When an F atom (bonded to C, and to Zr of the surface; F-C 1.49 Å, F-surface Zr 2.51 Å) of intact adsorbed hexafluorobutadiene on clean monoclinic ZrO<sub>2</sub>(-111) slab (adsorbate coverage of 0.75 per nm²) is calculated with PBEsol ΔSCF on r2SCAN+rVV10 geometries (remark: not checked against measurements; at best metastable, as a reacted form is lower), the F 1s core-level shift relative to F bonded to C in gas-phase C<sub>4</sub>F<sub>6</sub> (heavy-atom neighbor at 1.35 Å) is -3.01 eV. When an F atom (bonded to Si of the surface; one of 3 alike) of reacted SF4 (split into FS (on Si) and 3 × F (on Si)) on bare (100)-oriented silicon surface with asymmetric dimers in a primitive (2×2) pattern (adsorbate coverage of 0.85 per nm²) is calculated with HSE06 ΔSCF on r2SCAN+rVV10 geometries (remark: not checked against measurements; other products may be lower), the F 1s chemical shift referenced to gas-phase SF<sub>4</sub>, mean of 4 F bonded to S is -3.66 eV. When an F atom (in C5H2F5O2; bonded to C; one of 4 alike) of reacted hexafluoroacetylacetone (enol) (split into C5H2F5O2 (on Ti) and F (on Ti)) on clean (100) surface of TiN (adsorbate coverage of 0.86 per nm²) is calculated with PBEsol ΔSCF on r2SCAN+rVV10 geometries (remark: not checked against measurements; other products may be lower), the core-level F 1s binding-energy shift (relative to F bonded to C in gaseous Hhfac, a mean over 6 such atoms, after adding the adsorbate-free surface's work function) is -2.75 eV. We ran HSE06 ΔSCF on r2SCAN geometries on F on N's site next to Zn on Ga's site in wurtzite GaN in P63mc (charge +1, atom: F with 3 Ga at 2.12 to 2.18 Å and 1 Zn at 2.43 Å, part of the defect) (remark: such values missed their lab check, which had only other elements) and found that its F 1s core-level shift with respect to F_N in the +2 charge state is -0.49 eV.